Simulation summary

r2SCAN ΔSCF on r2SCAN+rVV10 geometries predicts that fluorinated α-Al2O3(1-102), with 8.2 terminal F and 8.2 bridging F per nm² (remark: its lab check passed, but had no case like this; the surface is metastable, as it has a lower form; its calibration, in a metal, may not carry over) has a BE(Al 2p3/2) relative to E$_{vac}$ for interior atoms ~6 Å beneath the surface (single-line experimental calibration) of 84.35 eV.